First-principles data

At the DFT (PBE) level, β-O7P2Zn2 in C2/m, No. 12 shows a volumetric mass density of 4.082 g cm⁻³, a mean nearest-neighbour distance of 1.640 angstrom, an a-axis lattice constant of 6.691 angstrom, a cell parameter along the b axis of 8.389 angstrom, a unit cell dimension c of 4.580 angstrom and a β (conventional cell) of 105.3 degrees. When O7P2Zn2 (α, C2/c) is measured, the density is 4.1 g/cm³ (directly measured density).
According to DFT (PBE), CuLa2Si in P4/mmm, No. 123 has a volumetric mass density of 6.153 g cm⁻³, a mean nearest-neighbour distance of 3.184 angstrom, an a-axis lattice constant of 3.639 angstrom, a unit cell dimension c of 7.530 angstrom and an average of the 14 shortest interatomic distances from the Si site of 3.394 angstrom.
According to DFT (PBE), InLi2N in Cmcm, No. 63 has a volumetric mass density of 4.347 g cm⁻³, a mean nearest-neighbour distance of 2.123 angstrom, an a-axis lattice constant of 3.661 angstrom, a cell parameter along the b axis of 16.55 angstrom, a unit cell dimension c of 3.598 angstrom and a mean distance between the Li site and its first-shell neighbors of 2.150 angstrom.
According to DFT (PBE), ordered In0.5Ga0.5P in Pmn21, No. 31 (Pm ordered phase, 50% dissimilar pairs) has a volumetric mass density of 4.351 g cm⁻³ and a mean nearest-neighbour distance of 2.429 angstrom.
According to DFT (PBE), CuO2 in Fd-3m, No. 227 (-1% equibiaxial strain in (001)) has a volumetric mass density of 4.446 g cm⁻³, a mean nearest-neighbour distance of 1.920 angstrom, a distance from copper to the closest atom in its first coordination shell of 1.920 angstrom, a distance from Cu to its farthest first-shell neighbor of 2.008 angstrom and an ε⊥ (normal to the (001) plane) of 2.730 %.
At the DFT (PBE) level, Hf2O8SiZr in P-4m2, No. 115 shows a volumetric mass density of 7.691 g cm⁻³, a mean nearest-neighbour distance of 1.986 angstrom, an a-axis lattice constant of 3.492 angstrom, a unit cell dimension c of 10.70 angstrom and an average of the 4 shortest interatomic distances from the Si site of 1.915 angstrom.
According to DFT (PBEsol), B1 AsSc has a volumetric mass density of 5.009 g cm⁻³, a mean nearest-neighbour distance of 2.709 angstrom, an a-axis lattice constant of 5.417 angstrom and an average of the 6 shortest interatomic distances from the As site of 2.709 angstrom. In experiments on AsSc (Fm-3m), a = 5.49 Å (rock-salt).
According to r²SCAN+rVV10, CHfSiSn in R3m, No. 160 has a volumetric mass density of 8.156 g cm⁻³, a mean nearest-neighbour distance of 2.206 angstrom, an a-axis lattice constant of 3.137 angstrom, a unit cell dimension c of 24.17 angstrom and a mean distance between the Hf site and its first-shell neighbors of 2.782 angstrom.
At the r2SCAN meta-GGA level, Pt in Fm-3m, No. 225 shows a volumetric mass density of 21.14 g cm⁻³, a mean nearest-neighbour distance of 2.788 angstrom, an a-axis lattice constant of 3.943 angstrom and an average of the 12 shortest interatomic distances from the Pt site of 2.788 angstrom. When it is measured, the density is 21.5 g/cm³ (fc cubic, 293 K) and a = 3.916 Å (fcc, 293 K).
According to PBE+D3(BJ), TaReS4 in P-6m2 has a volumetric mass density of 7.678 g cm⁻³, a mean nearest-neighbour distance of 2.425 angstrom, an a-axis lattice constant of 3.260 angstrom, a unit cell dimension c of 11.64 angstrom and an average of the 6 shortest interatomic distances from the Re site of 2.393 angstrom.
According to DFT (PBEsol), Mn2O4Si in Fd-3m, No. 227 (remark: not the ground state) has a volumetric mass density of 4.562 g cm⁻³, a mean nearest-neighbour distance of 1.819 angstrom, an a-axis lattice constant of 8.378 angstrom and an average of the 6 shortest interatomic distances from the Mn site of 2.177 angstrom. Experimentally, Mn2O4Si (olivine, Pnma) has a density of 4.127 g/cm³ (from X-ray cell).
According to DFT (PBE), ordered CdS0.6Se0.2Te0.2 in Imm2, No. 44 has a volumetric mass density of 5.006 g cm⁻³, a mean nearest-neighbour distance of 2.623 angstrom, an a-axis lattice constant of 4.339 angstrom, a cell parameter along the b axis of 4.340 angstrom, a unit cell dimension c of 30.47 angstrom and an average of the 4 shortest interatomic distances from the Cd site of 2.654 angstrom.
According to DFT (PBEsol), GeO8Ti3 in Immm, No. 71 has a volumetric mass density of 4.680 g cm⁻³, a mean nearest-neighbour distance of 1.922 angstrom, an a-axis lattice constant of 5.881 angstrom, a cell parameter along the b axis of 6.439 angstrom, a unit cell dimension c of 6.451 angstrom and an average of the 6 shortest interatomic distances from the Ti site of 1.956 angstrom.
At the DFT (PBEsol) level, AlBi2LaO6 in R3, No. 146 shows a volumetric mass density of 7.970 g cm⁻³, a mean nearest-neighbour distance of 2.072 angstrom, an a-axis lattice constant of 5.831 angstrom, a unit cell dimension c of 14.43 angstrom and an average of the 6 shortest interatomic distances from the La site of 2.391 angstrom.
At the DFT (PBE) level, AlGa2Sb3 in P3m1, No. 156 shows a volumetric mass density of 4.886 g cm⁻³, a mean nearest-neighbour distance of 2.692 angstrom, an a-axis lattice constant of 4.402 angstrom, a unit cell dimension c of 10.77 angstrom and an average of the 4 shortest interatomic distances from the Sb site of 2.694 angstrom.
According to r2SCAN meta-GGA, delta′-NNb in P63/mmc, No. 194 (starting prototype: NiAs) has a volumetric mass density of 8.191 g cm⁻³, a mean nearest-neighbour distance of 2.234 angstrom, an a-axis lattice constant of 2.925 angstrom, a unit cell dimension c of 5.849 angstrom and a smallest separation between any niobium atom and another atom of 2.234 angstrom. Experiment gives it a = 2.968, c = 5.535 Å (δ', anti-NiAs type, nominal formula, NbNx). Experiment gives NNb (hexagonal) a density of 8.4 g/cm³.
According to DFT (PBE), ClH2NNa2 in Pm, No. 6 has a volumetric mass density of 1.913 g cm⁻³, a mean nearest-neighbour distance of 1.782 angstrom, an a-axis lattice constant of 3.960 angstrom, a cell parameter along the b axis of 3.009 angstrom, a unit cell dimension c of 7.175 angstrom and a β (conventional cell) of 98.20 degrees.
According to PBE+D3(BJ), STaTe in P-6m2, No. 187 has a volumetric mass density of 8.795 g cm⁻³, a mean nearest-neighbour distance of 2.639 angstrom, an a-axis lattice constant of 3.375 angstrom, a unit cell dimension c of 13.04 angstrom and an average of the 6 shortest interatomic distances from the Ta site of 2.639 angstrom.
At the r2SCAN meta-GGA level, Al2GaN6Sc3 in Pmm2, No. 25 shows a volumetric mass density of 4.679 g cm⁻³, a mean nearest-neighbour distance of 2.101 angstrom, an a-axis lattice constant of 3.038 angstrom, a cell parameter along the b axis of 4.398 angstrom, a unit cell dimension c of 9.099 angstrom and an average of the 6 shortest interatomic distances from the Ga site of 2.158 angstrom.
According to DFT (PBE), Ge3O8Zn5 in Pm, No. 6 has a volumetric mass density of 4.868 g cm⁻³, a mean nearest-neighbour distance of 1.929 angstrom, an a-axis lattice constant of 8.121 angstrom, a cell parameter along the b axis of 3.177 angstrom, a unit cell dimension c of 8.944 angstrom and a β (conventional cell) of 96.06 degrees.
At the r2SCAN meta-GGA level, C3HfSi2 in I-4m2, No. 119 shows a volumetric mass density of 6.191 g cm⁻³, a mean nearest-neighbour distance of 1.953 angstrom, an a-axis lattice constant of 3.226 angstrom, a unit cell dimension c of 13.95 angstrom and an average of the 4 shortest interatomic distances from the Hf site of 2.126 angstrom.
At the DFT (PBE) level, Sc4GaN5 in I4/mmm shows a volumetric mass density of 4.714 g cm⁻³, a mean nearest-neighbour distance of 2.201 angstrom, an a-axis lattice constant of 3.176 angstrom, a unit cell dimension c of 22.32 angstrom and an average of the 6 shortest interatomic distances from the Ga site of 2.223 angstrom.
According to r2SCAN meta-GGA, AsIn3P2 in Cm, No. 8 has a volumetric mass density of 5.007 g cm⁻³, a mean nearest-neighbour distance of 2.570 angstrom, an a-axis lattice constant of 15.65 angstrom, a cell parameter along the b axis of 4.215 angstrom, a unit cell dimension c of 10.05 angstrom and a β (conventional cell) of 105.7 degrees.
At the DFT (PBE) level, AlCdCuNi in F-43m, No. 216 shows a volumetric mass density of 7.523 g cm⁻³, a mean nearest-neighbour distance of 2.657 angstrom, an a-axis lattice constant of 6.136 angstrom and an average of the 8 shortest interatomic distances from the Cd site of 2.657 angstrom.